With DFT (r2SCAN), we obtain for Si interstitial migration in ZrB₂ (space group P6/mmm) a local magnetic moment on Si in the most stable configuration of 0 Bohr magnetons, a defect relaxation volume in the ground state of 21.4 Å^3, a d_min(Si-B) in the lowest-energy configuration of 2.02 angstrom and a d_min(Si-Zr) in the lowest-energy configuration of 2.62 angstrom.